Compound  System  Method  Remark  Result
Si(100)-(2×1), with one F on each dimer atom  etch step (*Si)GeF3 + F2(g) → *SiF + GeF4(g) (F2 breaking the last Ge-Si back bond; once the site has reacted with 2 F2; Ge in place of the reacting Si atom), 1.18 nm² cell  RPBE//r2SCAN+rVV10  not checked against measurements  reactant adsorption energy before reaction (negative means binding) 0.13 eV; energy of the separated products relative to the separated reactants -6.51 eV
a-SiO2 slab carrying 1.4 free OH per nm² of surface  etch step (*O)SiF3 + HF(g) → *OH + SiF4(g) (HF breaking the last Si-O back bond; once the site has reacted with 2 HF), at the silicon atom originally bound to fluorine at 1.56, 1.57 and 1.58 Å and to oxygen at 1.59 Å, with the 1.59 Å bond being cleaved, 1.45 nm² slab model  r2SCAN+rVV10  not checked against measurements; one patch of a glass that a learned potential made; one site of one small amorphous model; the surface is metastable, as it has a lower form  E_ads of the reactant (negative if bound) -0.59 eV; E_rxn (non-interacting products minus non-interacting reactants) 0.00 eV; rxn energy (sep. reactants → sep. products, best site found) -0.12 eV; reaction energy from separated reactants to adsorbed products -0.30 eV; desorption energy of the gas-phase product 0.31 eV
Cl-covered Si(001)-2×1  reaction H2(g) + Cl* → H* + HCl(g) (exchange with a surface group; the two bonds swap partners) at a surface Ge atom next to Si, 2.36 nm² cell  HSE06-D3(BJ)//r2SCAN+rVV10 with a ωB97M-V cluster correction  not checked against measurements  reactant adsorption energy (negative if bound) -0.04 eV
H-terminated 4H-SiC(0001)  reaction CH3(g) + H* → CH4(g) (abstraction by a radical) at a surface Si atom, surface supercell of 0.98 nm²  rev-vdW-DF2//r2SCAN+rVV10  not checked against measurements  reactant adsorption energy (negative if bound) -0.10 eV; reaction energy with both reactants and products at infinite separation -0.89 eV; reaction energy from separated reactants to adsorbed products, before desorption -1.00 eV; product desorption energy 0.10 eV